Computed values

Calculations on HfZrN2 (space group P-6m2) with revPBE yield an electronic density of states near the Fermi level (within about 0.4 eV) of 0.270 states/eV per atom and a relative energy vs. P3m1 ordering of 0.563 meV per atom.
Calculations on Pt4Au3Ag2Sn3 (space group P-3m1) (at 3 GPa) with DFT (PBEsol) yield an electronic density of states near the Fermi level (within about 0.4 eV) of 0.397 states/eV per atom.